Computed values

When the (0 1 0) surface plane of Ag$_{2}$HgTiS$_{4}$ (space group Pmn2$_{1}$, orthorhombic) is calculated with r2SCAN+rVV10, the ionisation energy is 5.92 eV.